{"compound": "monoclinic HfO2(001) after amination to coverages of 3.8 nm⁻² bridging NH2 and 3.8 nm⁻² bridging OH", "system": "reaction [C4H9S]* + HfCl4 → Cl* + [C4H9S]HfCl3 at a full inhibitor layer of butanethiol (bound by BuSH + NH2* → C4H9S* + NH3; 3.8 per nm²), less one molecule per cell,, 1.06 nm² cell", "method": "r²SCAN+rVV10", "remark": "not checked against measurements; the slab has a lower form", "energy of the separated products relative to the separated reactants [eV]": 0.57}